compound, symmetry, case, functional, remark, surface energy per unit area [J/m2]
Sr2TmNbO6, Imm2, (112) surface, r2SCAN, perhaps lowered by a distortion, 1.36
MgGeTeO₆, No. 149, (0001) surface plane, r2SCAN, may be polar, 2.26
chalcopyrite BeSnAs₂, -, (114) surface plane, r2SCAN, may be polar, 0.92
Y₄RuCd, No. 216, (100) surface plane, r2SCAN, -, 1.15
Ni₃RuSi₂, No. 11, "(210) surface plane, spin-restricted", r2SCAN, -, 1.99
Sc₂ZnN, No. 63, (001) surface plane, r2SCAN, -, 1.48
NbRuB, No. 51, (101) surface plane, r2SCAN, -, 3.19
TmMn₆Al₆, No. 44, (101) surface plane, r2SCAN, -, 1.66
CdAlSbTe, No. 29, (010) surface plane, r2SCAN, -, 0.21
PdS2Cl6, P-1, (100) surface, r2SCAN+rVV10, -, 0.16
Co₂Al₃, No. 164, (01-11) surface plane, r2SCAN, -, 1.93
ZnSiBi₂, No. 122, (101) surface plane, r2SCAN+rVV10, -, 0.65
spinel CdCr2O4, Fd-3m, (311) surface, r2SCAN+U, may be polar, 1.74
HfVMo, No. 74, (001) surface plane, r2SCAN, -, 2.60
ordered InAs₀.₂₅P₀.₇₅, No. 121, (102) surface plane, r2SCAN+rVV10, -, 0.81
trigonal Te, No. 152, (20-21) surface plane, r2SCAN+rVV10, -, 0.35
DyNiAl, No. 189, "(10-10) surface plane, spin-restricted", r2SCAN, -, 1.57
ordered Ga₀.₂₅Al₀.₇₅As, No. 215, (110) surface plane, r2SCAN, -, 0.82
Nd₃Ga₃Al₂SnO₁₄, No. 150, (11-21) surface plane, r2SCAN, -, 1.25
Mg₄CuIn, No. 97, (312) surface plane, r2SCAN, -, 0.73
Ca₃Al₂Ge₃O₁₂ garnet, -, (110) surface plane, r2SCAN, may be polar, 1.97
Lu₂NS, No. 194, (10-12) surface plane, r2SCAN, -, 1.40
Cs₂TeO₄, No. 62, (100) surface plane, r2SCAN+rVV10, -, 0.34
Ti₂BN, No. 63, (111) surface plane, r2SCAN+rVV10, -, 2.41
Sc₂CoCuSn₂, No. 156, (10-12) surface plane, r2SCAN+rVV10, -, 1.39
Ta₂Au, No. 136, (221) surface plane, r2SCAN, -, 2.44
ZrTi₂N₄, No. 63, (011) surface plane, r2SCAN, -, 1.91
Mg₂GaSbN₄, No. 7, (110) surface plane, r2SCAN, may be polar, 1.55
RhSbS, No. 198, (100) surface plane, r2SCAN, -, 1.05
Cu₂HgGeTe₂Se₂, No. 5, (100) surface plane, r2SCAN, -, 0.30
Er₃GaS₆, No. 36, (221) surface plane, r2SCAN+rVV10, -, 0.76
Ho6Tl2C, Fm-3m, (110) surface, r2SCAN, -, 1.23